First-principles data

Calculations on ZrGeO4 (I-4m2) (-1.5% biaxial strain in the (110) plane) with DFT-LDA yield a strain energy of 4.062 meV per atom and a mean biaxial stress (tension positive) of -3.492 GPa.
With PET-OMat-S+D3(BJ) (machine-learned potential), we obtain for rutile GeO<sub>2</sub> (+0.8% biaxial strain in the (001) plane) a strain energy of 1.272 meV per atom and a mean biaxial stress (tension positive) of 2.605 GPa.
With MACE-MPA-0 (machine-learned potential), we obtain for WMoN<sub>2</sub> (No. 194) (+1% uniaxial strain along [1-100]) a strain energy of 1.698 meV per atom and an applied uniaxial stress (σ > 0 for tension) of 5.442 GPa.
With PET-MAD-S 1.6 (machine-learned potential), we obtain for InAlSb<sub>2</sub> (No. 8) (+1.5% biaxial strain in the (010) plane, other dimensions held) a strain energy of 4.817 meV per atom and a mean biaxial stress (tension positive) of 1.567 GPa.